Calculated properties

formula & space group & system & theory & longest S bond length in the first coordination shell [Å] & average transverse strain [%] \\
\hline
In₂S₃ & Imm2 & uniaxial strain ∥ [100]: +1% & r²SCAN & 2.521 & -0.274 \\